Calculated properties

| crystal | symmetry | functional | directionally averaged hole effective mass (harmonic mean) [m_e] | VRH shear modulus G [GPa] | E_VRH [GPa] | C11 [GPa] | C12 [GPa] |
|---|---|---|---|---|---|---|---|
| NaSrCaInBr6 | R3 | PBEsol | 3.278 | 5.88 | 16.12 | 29.08 | 18.76 |